Relaxed structures from a DFT study of a Si vacancy near the interface of HfO2/SiO2 on Si(110)

They can include metastable forms and reference structures, such as a clean host or a free molecule. Learned potentials proposed many of the starting structures, and made any amorphous part.

A periodic cell (H4Hf34O130Si121, charge +1, net moment 1 μB), relaxed in r2SCAN:
289
Lattice="10.8885 0 0 0 11.549 0 -0.6497 0.8591 35.8661" pbc="T T T"
O 10.816 0.131 0.039
Si 2.391 5.83 0.158
Si 8.021 5.94 0.233
Si 6.648 7.88 0.196
Si 1.168 7.895 0.308
Si 2.573 9.825 0.335
Si 7.823 9.952 0.269
Si 6.741 3.916 0.36
Si 6.464 0.315 0.503
Si 2.56 2.103 0.475
Si 1.081 3.913 0.488
Si 8.095 1.975 0.613
Si 1.264 0.16 0.985
Si 3.896 5.946 2.07
Si 9.29 5.946 2.25
Si 5.314 7.846 2.159
Si 3.924 9.743 2.245
Si 9.154 9.668 2.215
Si 3.948 2.198 2.337
Si 5.353 4.075 2.264
Si 10.717 7.888 2.263
Si 5.154 0.19 2.381
Si 10.708 4.021 2.425
Si 9.394 2.12 2.507
Si 1.11 0.257 3.651
Si 2.571 5.993 4.093
Si 6.586 7.855 4.139
Si 2.485 9.842 4.102
Si 6.601 0.175 4.221
Si 2.5 2.135 4.16
Si 6.633 4.085 4.215
Si 8.006 5.977 4.206
Si 1.165 7.901 4.187
Si 7.942 9.786 4.193
Si 7.945 2.106 4.296
Si 1.205 4.093 4.282
Si 10.714 0.193 5.822
Si 5.214 7.9 6.047
Si 5.236 0.19 6.121
Si 3.868 2.108 6.089
Si 5.234 4.036 6.102
Si 3.879 5.976 6.071
Si 9.35 5.98 6.127
Si 10.718 7.892 6.122
Si 3.849 9.841 6.061
Si 9.351 9.818 6.073
Si 9.361 2.115 6.158
Si 10.709 4.058 6.188
Si 1.179 0.191 7.816
Si 6.6 0.201 8.035
Si 2.536 2.115 8.018
Si 6.605 4.037 8.018
Si 2.55 5.958 8.047
Si 7.945 5.983 8.005
Si 1.202 7.904 8.034
Si 6.574 7.909 7.972
Si 2.548 9.829 8.022
Si 7.962 9.82 8.008
Si 7.984 2.116 8.082
Si 1.184 4.043 8.114
Si 10.675 11.727 9.733
Si 9.374 5.995 9.878
Si -0.167 7.912 9.941
Si 5.226 7.894 9.912
Si 9.326 9.821 9.928
Si 3.858 2.128 9.978
Si 9.379 2.115 9.989
Si 5.282 4.017 9.97
Si 10.697 4.069 10.044
Si 3.899 5.933 10.003
Si 3.878 9.832 9.996
Si 5.245 11.75 9.958
Si 6.681 7.88 11.745
Si 1.092 11.731 11.658
Si 2.34 2.164 11.81
Si 6.827 4.012 11.778
Si 8.061 5.991 11.78
Si 6.639 11.768 11.843
Si 1.217 7.867 11.852
Si 2.494 9.845 11.939
Si 8.016 9.825 11.907
Si 8.089 2.049 11.964
Si 2.53 5.941 11.967
Si 1.004 4.073 12.106
Si 5.343 4.083 13.508
Si 5.121 0.429 13.602
Si 3.794 2.333 13.577
Si -0.147 11.72 13.643
Si 5.372 8.006 13.656
Si 4.071 9.912 13.731
Si 4.054 6.004 13.789
Si 9.256 5.998 13.791
Si -0.096 7.783 13.771
Si 9.477 9.696 13.814
Si 9.207 1.898 14.098
Si 10.425 3.995 14.151
O 1.222 11.882 14.606
H 5.841 0.693 14.85
H 8.259 6.217 14.878
O 6.36 8.352 14.919
O 3.247 2.781 15.102
O 5.602 3.932 15.175
O 0.815 7.806 15.171
O 3.489 5.469 15.274
O 8.745 9.356 15.258
O 8.235 1.465 15.38
O 3.842 9.656 15.353
O 0.237 4.238 15.649
Si 4.079 4.02 15.835
Si 7.266 9.235 15.924
O 6.835 10.794 16.112
Si 1.253 11.559 16.186
O 0.422 10.176 16.321
Si 0.892 8.643 16.549
Si 7.618 0.585 16.628
Si 3.427 9.906 16.879
O 2.706 11.361 16.856
O 0.529 1.175 16.978
Si -0.127 4.507 17.197
O 2.38 8.695 17.187
O 7.181 8.478 17.33
O 4.031 3.909 17.422
O 9.407 5.391 17.359
O 6.544 1.432 17.522
O 8.803 11.656 17.627
O -0.098 8.066 17.658
O 10.432 3.169 18.036
O 1.071 5.266 17.984
O 4.505 9.924 18.085
Si 0.501 1.93 18.388
O 7.056 5.894 18.642
Si 8.646 5.762 18.718
O 1.953 2.322 19.008
Si 6.526 1.822 19.108
O 8.986 7.339 19.172
Hf 6.859 7.944 19.179
Si 10.479 8.025 19.225
O 7.313 3.19 19.341
Hf 3.662 3.724 19.356
Hf 9.134 11.153 19.496
O -0.082 1.006 19.623
Si 1.266 5.566 19.591
O 4.785 7.924 19.674
Si 4.225 9.497 19.65
O 5.018 2.068 19.754
O 2.853 5.59 19.829
O 7.719 9.643 19.851
O 7.279 0.634 19.966
O 0.609 7.015 19.958
O 10.384 9.461 19.967
O 9.005 4.998 20.102
O 2.732 9.808 20.135
O 0.591 4.399 20.479
O 5.033 4.788 20.516
Hf 7.01 4.561 20.745
O 5.233 10.163 20.723
O 6.716 6.73 21.019
Hf 1.625 1.474 21.082
O 3.009 2.968 21.146
Hf 4.508 6.652 21.431
O 9.045 11.311 21.537
Hf 6.921 10.775 21.59
O 3.194 12.041 21.788
Hf 10.118 4.683 21.937
Hf 4.607 2.114 21.99
O 3.104 7.976 22.033
O 0.735 11.207 22.004
O 6.412 3.068 22.074
O 9.57 7.451 22.094
Hf 10.009 9.442 22.228
Hf 2.509 10.008 22.153
O 8.098 5.04 22.556
O 7.797 9.212 22.553
O 5.688 12.021 22.643
O 9.476 2.884 22.688
O 3.423 5.589 22.816
Hf 7.756 7.144 22.821
O 1.044 2.159 22.852
O 0.545 5.563 23.011
O 0.962 8.796 22.96
O 5.622 7.418 23.112
Hf 10.159 0.885 23.255
Hf 1.801 6.998 23.475
O 3.781 2.894 23.738
Hf 7.61 2.934 23.764
O 3.825 10.042 23.763
O 8.274 1.006 23.945
O 9.774 10.477 23.898
O 6.007 4.715 24.452
Hf 4.038 4.836 24.545
Hf 4.905 8.51 24.632
Hf 5.029 11.696 24.603
O 6.337 10.137 24.653
O 6.081 1.907 24.821
Hf 1.936 2.286 24.766
O 8.361 6.826 24.782
O 3.348 7.147 24.858
O 0.219 1.123 25.038
O 3.184 0.777 25.293
O 2.1 4.273 25.291
O 0.688 6.826 25.396
Hf 8.325 10.56 25.457
O 7.997 3.555 25.657
Hf 7.185 5.483 26.014
O 5.881 7.101 26.016
O 9.842 9.319 26.1
Hf 9.826 7.417 26.167
O 8.884 12.056 26.547
O 4.536 9.258 26.619
O 3.909 5.425 26.661
O 5.35 11.824 26.673
Hf 6.507 2.366 26.769
Hf 1.766 5.681 26.818
O 1.626 2.041 26.913
O 7.417 9.779 27.091
Hf -0.08 12.064 27.094
O 4.448 2.562 27.22
O 8.611 6.165 27.348
Hf 3.297 0.798 27.438
O 6.256 4.31 27.397
O 1.771 10.841 27.408
Hf 4.471 7.35 27.473
O 0.165 4.67 27.595
O 2.46 7.556 27.64
Hf 5.773 10.197 27.932
O -0.108 7.435 28.034
Hf 1.143 9.062 28.308
Hf 4.431 4.19 28.426
O -0.397 1.756 28.534
O 2.489 4.556 28.488
O 6.888 1.765 28.59
O -0.437 10.505 28.595
Hf 1.072 3.046 28.723
Hf 9.787 5.669 28.987
O 4.916 6.07 29.046
O 5.361 8.511 28.965
O 4.347 11.444 29.043
O 2.661 1.825 29.296
O 8.064 11.336 29.667
O 8.292 4.593 29.765
Si 9.515 10.665 29.916
Si 7.348 1.199 30.015
O 1.773 9.025 30.127
O 0.225 4.341 30.157
O 4.714 3.3 30.326
O 9.165 9.181 30.342
Hf 4.137 1.143 30.618
O 9.766 6.746 30.66
Hf 5.361 7.223 30.652
O 8.384 2.174 30.772
O 6.059 0.931 30.949
Si 8.203 3.748 31.133
O 7.233 7.497 31.061
O -0.547 11.463 31.06
Si 8.787 7.89 31.204
O 4.029 8.428 31.426
Si 2.436 8.529 31.532
O 0.466 2.313 31.671
Si 0.085 3.901 31.723
Si 5.205 4.052 31.726
O 4.823 5.596 31.737
O 6.804 3.922 31.926
O 1.827 7.072 31.914
Si -0.159 0.921 32.244
O 9.431 4.109 32.158
O 3.356 11.781 32.192
O 1.149 4.665 32.675
O 2.047 9.525 32.746
O 4.416 3.093 32.814
O 9.001 8.333 32.753
O 9.501 1.227 33.237
Si 1.328 6.206 33.165
Si 2.346 11.043 33.212
O 0.939 11.825 33.222
O -0.135 6.639 33.679
Si 9.6 7.676 34.069
Si 4.323 2.994 34.433
O 2.309 6.402 34.471
Si 9.026 1.097 34.751
O 2.768 10.98 34.801
O 2.772 2.938 34.921
O 8.454 6.855 34.871
H 5.065 8.672 34.896
O 8.121 11.294 34.871
O 5.045 1.638 34.97
O 5.077 4.329 34.995
O 10.247 8.844 34.996
O 8.23 2.48 35.068
H -0.52 4.586 35.224

A periodic cell (H4Hf34O130Si121, charge +2), relaxed in r2SCAN:
289
Lattice="10.8885 0 0 0 11.549 0 -0.6497 0.8591 35.8661" pbc="T T T"
Si 2.396 5.822 0.175
Si 2.605 9.655 0.159
Si 2.651 2.328 0.298
Si 8.07 5.91 0.346
Si 1.169 7.81 0.3
Si 6.61 7.793 0.254
Si 7.775 9.867 0.299
Si 6.525 0.304 0.537
Si 6.99 3.808 0.467
Si 1.048 3.981 0.519
Si 8.34 1.792 0.783
Si 3.896 5.911 2.081
Si 5.343 3.995 2.224
Si 5.202 7.887 2.167
Si 3.788 9.826 2.2
Si 3.852 2.141 2.312
Si 9.307 5.909 2.337
Si 10.741 7.852 2.284
Si 9.064 9.508 2.265
Si 5.135 0.191 2.365
Si 10.695 3.964 2.476
Si 9.719 1.809 2.711
Si 0.828 0.443 4.006
Si 2.562 6.027 4.11
Si 6.526 7.878 4.133
Si 2.297 9.975 4.051
Si 6.568 0.202 4.234
Si 2.446 2.187 4.203
Si 6.627 4.032 4.194
Si 7.938 5.986 4.226
Si 1.144 7.937 4.216
Si 7.997 2.086 4.297
Si 1.178 4.15 4.324
Si 7.912 9.815 4.253
Si 3.752 9.917 6.015
Si 5.195 0.223 6.133
Si 10.622 0.248 6.084
Si 3.838 2.144 6.114
Si 5.225 4.058 6.097
Si 3.872 6.003 6.081
Si 10.672 7.91 6.143
Si 5.142 7.972 6.051
Si 10.657 4.087 6.222
Si 9.287 6.006 6.152
Si 9.304 9.833 6.156
Si 9.275 2.162 6.261
Si 1.154 0.225 7.964
Si 7.884 6.027 8.029
Si 1.166 7.926 8.048
Si 6.5 7.951 7.99
Si 2.506 9.856 8.027
Si 6.547 0.232 8.064
Si 2.503 2.157 8.05
Si 1.144 4.082 8.138
Si 6.544 4.082 8.052
Si 2.523 5.989 8.06
Si 7.898 9.844 8.06
Si 7.903 2.168 8.153
Si 10.623 11.758 9.82
Si 9.326 6.032 9.897
Si 5.176 7.921 9.939
Si 3.821 2.167 10.009
Si 9.333 2.152 10.033
Si 5.232 4.061 10.001
Si 3.847 5.966 10.033
Si 10.681 7.942 9.956
Si 9.281 9.845 9.967
Si 3.837 9.86 10.008
Si 5.196 11.782 9.984
Si 10.652 4.107 10.065
Si 1.053 11.761 11.716
Si 2.293 2.198 11.832
Si 6.789 4.049 11.798
Si 8.027 6.025 11.809
Si 6.64 7.908 11.765
Si 1.175 7.898 11.866
Si 7.975 9.852 11.941
Si 6.601 11.799 11.866
Si 8.049 2.084 12.002
Si 2.479 5.972 11.991
Si 2.454 9.872 11.952
Si 0.957 4.106 12.127
Si 5.302 4.12 13.52
Si 5.082 0.465 13.62
Si 3.752 2.369 13.593
Si 5.33 8.031 13.672
Si 4.036 9.945 13.742
Si -0.176 11.743 13.688
Si 4.004 6.037 13.808
Si 9.222 6.024 13.821
Si -0.127 7.806 13.788
Si 9.447 9.718 13.841
Si 9.176 1.923 14.127
Si 10.395 4.021 14.171
O 1.202 11.894 14.638
H 5.793 0.737 14.873
H 8.224 6.246 14.904
O 6.324 8.364 14.93
O 3.211 2.812 15.118
O 5.568 3.968 15.182
O 0.805 7.823 15.172
O 3.449 5.499 15.294
O 8.717 9.361 15.279
O 8.2 1.486 15.4
O 3.806 9.694 15.362
O 0.238 4.256 15.653
Si 4.048 4.05 15.848
Si 7.235 9.245 15.932
O 6.801 10.804 16.105
Si 1.228 11.565 16.216
O 0.402 10.179 16.343
Si 7.587 0.587 16.634
Si 0.883 8.648 16.558
Si 3.407 9.924 16.896
O 2.676 11.374 16.897
O 0.487 1.179 16.994
Si -0.12 4.527 17.203
O 2.371 8.702 17.196
O 7.157 8.487 17.337
O 4.012 3.93 17.433
O 9.415 5.412 17.359
O 6.513 1.428 17.53
O 8.773 11.65 17.628
O -0.106 8.057 17.66
O 10.429 3.193 18.044
O 1.083 5.28 17.987
O 4.499 9.935 18.089
Si 0.481 1.943 18.398
O 7.057 5.889 18.639
Si 8.647 5.764 18.718
O 1.942 2.315 19.008
Si 6.516 1.817 19.112
O 8.98 7.34 19.181
Hf 6.856 7.939 19.18
Si 10.473 8.028 19.228
O 7.313 3.18 19.34
Hf 3.647 3.73 19.36
Hf 9.123 11.156 19.494
O -0.105 1.02 19.633
Si 1.271 5.583 19.594
O 4.782 7.924 19.665
Si 4.221 9.497 19.65
O 5.007 2.069 19.755
O 2.858 5.607 19.842
O 7.711 9.64 19.859
O 7.267 0.629 19.971
O 0.61 7.027 19.964
O 10.377 9.466 19.965
O 9.007 4.992 20.097
O 2.724 9.803 20.13
O 0.598 4.408 20.472
O 5.033 4.774 20.511
Hf 7.012 4.552 20.74
O 5.221 10.154 20.736
O 6.711 6.72 21.014
Hf 1.624 1.462 21.069
O 2.999 2.963 21.144
Hf 4.503 6.642 21.405
O 9.039 11.304 21.54
Hf 6.919 10.761 21.589
O 3.194 12.034 21.787
Hf 10.12 4.663 21.928
Hf 4.61 2.106 21.962
O 3.109 7.972 22.032
O 0.733 11.203 22
O 6.412 3.063 22.074
O 9.569 7.448 22.09
Hf 2.505 10.001 22.143
Hf 10.006 9.435 22.225
O 8.104 5.031 22.547
O 7.794 9.202 22.561
O 5.695 12.026 22.638
O 9.465 2.867 22.683
O 1.032 2.164 22.828
O 3.421 5.578 22.793
Hf 7.756 7.129 22.811
O 0.539 5.554 23.005
O 0.962 8.787 22.951
O 5.622 7.393 23.105
Hf 10.153 0.876 23.241
Hf 1.804 6.986 23.454
O 3.796 2.889 23.718
Hf 7.609 2.92 23.763
O 3.828 10.036 23.752
O 8.271 0.987 23.948
O 9.78 10.469 23.901
O 6.027 4.695 24.451
Hf 4.056 4.828 24.512
Hf 4.903 8.5 24.603
Hf 5.024 11.69 24.577
Hf 1.938 2.291 24.722
O 6.336 10.132 24.652
O 6.094 1.893 24.847
O 8.365 6.795 24.775
O 3.353 7.123 24.847
O 0.226 1.127 25.019
O 3.181 0.787 25.26
O 2.118 4.274 25.258
O 0.692 6.823 25.378
Hf 8.324 10.561 25.448
O 8.014 3.537 25.659
Hf 7.193 5.461 26.012
O 5.902 7.094 26.006
Hf 9.824 7.396 26.14
O 9.828 9.299 26.101
O 8.903 12.057 26.532
O 3.944 5.403 26.638
O 4.53 9.241 26.584
O 5.3 11.805 26.648
Hf 6.545 2.335 26.781
Hf 1.792 5.676 26.773
O 1.642 2.056 26.878
O 7.416 9.827 27.118
Hf -0.067 12.068 27.068
O 4.489 2.546 27.251
O 8.623 6.156 27.343
Hf 3.297 0.806 27.398
O 6.302 4.274 27.423
Hf 4.482 7.344 27.441
O 1.781 10.846 27.352
O 0.184 4.669 27.569
O 2.47 7.538 27.571
Hf 5.737 10.209 27.897
O -0.104 7.424 28.015
Hf 1.158 9.043 28.212
Hf 4.449 4.208 28.401
O 6.955 1.558 28.546
O -0.359 1.742 28.534
O 2.506 4.583 28.467
O -0.4 10.494 28.569
Hf 1.097 3.059 28.666
Hf 9.819 5.664 28.954
O 4.953 6.087 29.029
O 5.288 8.542 28.952
O 4.334 11.457 29.03
O 2.678 1.857 29.279
O 8.348 4.545 29.696
O 8.202 11.275 29.863
Si 7.407 1.127 30.024
O 1.822 8.955 30.01
Si 9.672 10.635 29.958
O 0.271 4.277 30.166
O 4.754 3.312 30.305
O 9.453 9.157 30.473
Hf 4.163 1.18 30.564
Hf 5.377 7.274 30.619
O 8.426 2.158 30.734
O 9.75 6.677 30.674
O 6.082 0.914 30.927
O 7.262 7.627 30.906
O -0.256 11.434 31.035
Si 8.26 3.735 31.077
Si 8.826 7.875 31.199
Si 2.417 8.512 31.448
O 4.015 8.441 31.455
Si 0.126 3.902 31.739
Si 5.279 4.084 31.683
O 4.891 5.625 31.704
O 0.516 2.308 31.848
O 6.873 3.951 31.865
O 1.81 7.083 31.908
O 9.462 4.083 32.14
O 3.251 11.875 32.14
Si -0.173 0.916 32.232
O 1.893 9.598 32.548
O 1.183 4.674 32.687
O 4.56 3.123 32.812
O 8.899 8.234 32.786
O 9.346 1.021 33.066
Si 2.4 10.987 33.144
Si 1.33 6.22 33.169
O 0.915 11.847 33.463
O -0.147 6.619 33.666
Si 9.581 7.634 34.087
Si 4.59 3.104 34.428
O 2.304 6.44 34.475
Si 9.09 0.838 34.657
O 2.935 10.731 34.662
O 5.584 4.291 34.913
H 5.112 8.596 34.892
O 8.121 11.109 34.895
O 5.116 1.672 35.009
O 3.095 3.391 34.972
O 8.487 6.839 34.971
O -0.621 8.827 34.967
Si 0.448 12.091 35.225
O 8.521 2.23 35.26
H -0.547 4.641 35.254
O 1.039 1.967 35.662

A periodic cell (H4Hf34O130Si121, charge +1, net moment 1 μB), relaxed in r2SCAN:
289
Lattice="10.8885 0 0 0 11.549 0 -0.6497 0.8591 35.8661" pbc="T T T"
Si 2.582 2.069 0.166
Si 2.404 5.692 0.196
Si 6.738 7.865 0.228
Si 8.065 5.892 0.341
Si 2.633 9.532 0.293
Si 7.959 9.933 0.323
Si 1.171 7.676 0.351
O 1.366 10.599 0.359
Si 6.561 0.272 0.518
Si 1.058 3.811 0.48
Si 6.895 3.831 0.475
Si 8.267 1.866 0.78
Si 3.917 5.862 2.079
Si 3.798 2.014 2.233
Si 5.277 3.913 2.221
Si 5.303 7.807 2.153
Si 5.168 0.12 2.345
Si 9.335 5.838 2.315
Si 10.704 7.782 2.294
Si 3.892 9.712 2.251
Si 9.254 9.656 2.273
Si 10.693 3.882 2.445
Si 9.729 1.742 2.667
Si 0.832 0.363 3.971
Si 2.325 9.897 4.041
Si 2.571 5.976 4.101
Si 6.567 7.798 4.144
Si 6.596 0.117 4.22
Si 2.437 2.105 4.163
Si 6.618 3.937 4.171
Si 7.946 5.886 4.199
Si 1.147 7.871 4.198
Si 7.931 9.722 4.195
Si 8.007 2.006 4.268
Si 1.197 4.085 4.282
Si 5.155 7.891 6.027
Si 3.763 9.841 6.008
Si 5.202 0.153 6.106
Si 10.626 0.174 6.056
Si 3.843 2.072 6.076
Si 5.227 3.986 6.079
Si 3.875 5.932 6.072
Si 9.297 5.93 6.124
Si 10.671 7.85 6.124
Si 9.292 9.77 6.12
Si 9.29 2.097 6.228
Si 10.676 4.021 6.191
Si 1.154 11.712 7.938
Si 2.507 2.094 8.019
Si 6.551 4.02 8.032
Si 2.524 5.927 8.043
Si 7.893 5.965 8.005
Si 1.164 7.865 8.033
Si 6.507 7.888 7.973
Si 2.508 9.794 8.013
Si 7.903 9.784 8.037
Si 6.551 11.721 8.039
Si 7.912 2.107 8.123
Si 1.151 4.018 8.116
Si 10.629 11.708 9.802
Si 9.329 5.978 9.877
Si 5.182 7.868 9.924
Si 10.682 7.891 9.943
Si 9.284 9.794 9.946
Si 3.824 2.113 9.983
Si 9.336 2.099 10.009
Si 5.236 4.008 9.981
Si 10.655 4.054 10.043
Si 3.851 5.914 10.016
Si 3.839 9.805 9.992
Si 5.2 11.729 9.96
Si 1.057 11.718 11.699
Si 2.302 2.155 11.818
Si 6.79 4.002 11.783
Si 8.027 5.978 11.787
Si 6.643 7.862 11.756
Si 6.603 11.753 11.842
Si 1.174 7.851 11.857
Si 2.452 9.828 11.936
Si 7.975 9.809 11.92
Si 8.047 2.04 11.978
Si 2.485 5.93 11.975
Si 0.964 4.061 12.106
Si 5.306 4.081 13.508
Si 5.084 0.42 13.598
Si 3.762 2.327 13.581
Si 5.331 7.998 13.663
Si 4.033 9.905 13.722
Si -0.18 11.713 13.669
Si 4.014 5.996 13.793
Si 9.223 5.991 13.799
Si -0.132 7.78 13.777
Si 9.441 9.69 13.82
Si 9.176 1.895 14.104
Si 10.396 3.991 14.151
O 1.192 11.873 14.633
H 5.805 0.667 14.849
H 8.224 6.207 14.885
O 6.313 8.35 14.936
O 3.219 2.771 15.113
O 5.574 3.929 15.177
O 0.786 7.809 15.178
O 3.453 5.463 15.284
O 8.71 9.352 15.269
O 8.204 1.467 15.392
O 3.798 9.675 15.351
O 0.222 4.237 15.65
Si 4.051 4.014 15.831
Si 7.232 9.233 15.922
O 6.803 10.791 16.13
Si 1.223 11.555 16.209
O 0.391 10.174 16.357
Si 7.589 0.583 16.629
Si 0.873 8.64 16.555
Si 3.401 9.911 16.88
O 2.671 11.362 16.889
O 0.494 1.175 16.995
Si -0.133 4.518 17.194
O 2.362 8.692 17.193
O 7.159 8.477 17.335
O 4.012 3.908 17.424
O 9.403 5.407 17.364
O 6.519 1.433 17.529
O 8.774 11.658 17.636
O -0.109 8.054 17.67
O 10.422 3.188 18.047
O 1.066 5.274 17.987
O 4.489 9.928 18.081
Si 0.482 1.942 18.393
Si 8.642 5.768 18.722
O 7.051 5.892 18.655
O 1.94 2.325 19.011
Si 6.516 1.827 19.108
O 8.973 7.346 19.186
Hf 6.854 7.951 19.174
Si 10.469 8.031 19.234
O 7.308 3.192 19.346
Hf 3.647 3.737 19.348
Hf 9.124 11.164 19.495
O -0.101 1.024 19.636
Si 1.259 5.578 19.591
Si 4.212 9.509 19.644
O 4.778 7.937 19.675
O 5.008 2.079 19.757
O 2.848 5.608 19.831
O 7.705 9.651 19.86
O 7.267 0.643 19.973
O 0.597 7.021 19.973
O 10.373 9.47 19.973
O 9.004 5.001 20.105
O 2.718 9.817 20.132
O 0.593 4.406 20.48
O 5.026 4.789 20.513
Hf 7.006 4.568 20.742
O 5.211 10.179 20.726
O 6.702 6.733 21.023
Hf 1.617 1.486 21.073
O 2.997 2.979 21.143
Hf 4.502 6.66 21.41
O 9.033 11.32 21.544
Hf 6.909 10.78 21.584
O 3.187 12.053 21.788
Hf 10.116 4.677 21.933
Hf 4.605 2.125 21.964
O 3.104 7.99 22.032
O 0.727 11.224 22.009
O 6.407 3.081 22.083
O 9.56 7.473 22.096
Hf 2.501 10.021 22.143
Hf 9.996 9.458 22.231
O 8.1 5.049 22.553
O 7.779 9.224 22.564
O 5.688 12.042 22.645
O 9.461 2.884 22.692
O 1.03 2.185 22.838
O 3.417 5.598 22.798
Hf 7.748 7.151 22.814
O 0.533 5.576 23.008
O 0.956 8.809 22.951
O 5.614 7.421 23.114
Hf 10.153 0.895 23.254
Hf 1.799 7.009 23.454
O 3.794 2.911 23.723
Hf 7.605 2.944 23.771
O 3.82 10.058 23.759
O 9.769 10.491 23.909
O 8.271 1.012 23.963
O 6.023 4.725 24.458
Hf 4.052 4.854 24.519
Hf 4.9 8.526 24.619
Hf 5.007 11.716 24.587
Hf 1.933 2.318 24.733
O 6.324 10.163 24.669
O 8.362 6.825 24.774
O 3.346 7.149 24.849
O 6.091 1.913 24.856
O 0.222 1.151 25.033
O 3.168 0.817 25.274
O 2.121 4.305 25.265
O 0.694 6.866 25.376
Hf 8.31 10.605 25.463
O 8.007 3.568 25.664
Hf 7.19 5.497 26.017
O 5.9 7.132 26.019
Hf 9.824 7.436 26.138
O 9.796 9.337 26.11
O 8.903 12.097 26.547
O 3.948 5.448 26.645
O 4.527 9.275 26.601
O 5.272 11.84 26.661
Hf 6.531 2.372 26.788
Hf 1.797 5.722 26.773
O 1.634 2.094 26.89
O 7.396 9.895 27.142
Hf -0.075 12.102 27.091
O 4.48 2.594 27.248
O 8.623 6.203 27.332
Hf 3.293 0.854 27.426
O 6.302 4.312 27.433
O 1.776 10.886 27.38
O 0.187 4.72 27.549
Hf 4.483 7.386 27.465
O 2.471 7.58 27.598
Hf 5.717 10.26 27.926
O -0.106 7.482 28.015
Hf 1.163 9.09 28.255
Hf 4.449 4.254 28.41
O 6.932 1.566 28.54
O -0.362 1.788 28.547
O 2.506 4.627 28.467
O -0.405 10.53 28.607
Hf 1.094 3.108 28.666
Hf 9.821 5.725 28.951
O 5.272 8.588 28.979
O 4.948 6.131 29.052
O 4.321 11.513 29.063
O 2.678 1.915 29.297
O 8.341 4.61 29.674
O 8.21 11.335 29.888
Si 7.395 1.174 30.027
Si 9.672 10.681 30.003
O 0.263 4.374 30.122
O 1.814 9.03 30.057
O 4.771 3.363 30.3
O 9.427 9.217 30.538
Hf 4.154 1.243 30.615
O 8.4 2.233 30.703
O 9.727 6.737 30.66
Hf 5.349 7.324 30.658
O 6.074 0.96 30.936
O 7.236 7.676 30.938
Si 8.257 3.807 31.059
O -0.252 11.479 31.076
Si 8.805 7.914 31.236
O 4.006 8.516 31.493
Si 2.406 8.615 31.511
O 0.524 2.382 31.74
Si 0.136 3.977 31.692
Si 5.283 4.128 31.689
O 4.857 5.662 31.723
O 6.882 4.047 31.856
O 1.798 7.187 31.964
O 9.476 4.147 32.107
Si -0.168 1.017 32.227
O 3.26 11.955 32.215
O 1.229 4.716 32.615
O 1.885 9.72 32.596
O 4.6 3.101 32.775
O 8.896 8.214 32.827
O 9.343 1.196 33.028
Si 1.344 6.241 33.177
Si 2.356 11.113 33.227
O 0.918 12.053 33.493
O -0.154 6.566 33.652
Si 9.579 7.574 34.114
Si 4.572 3.037 34.402
O 2.317 6.396 34.481
Si 9.113 1.155 34.639
O 3.021 3.215 34.829
O 2.805 10.857 34.768
O 5.47 4.277 34.931
H 5.203 8.647 34.889
O 5.142 1.625 34.976
O 8.484 6.74 34.954
O -0.608 8.735 35.01
O 8.354 11.308 34.981
O 8.339 2.476 35.147
Si 0.491 1.168 35.239
H -0.565 4.597 35.222
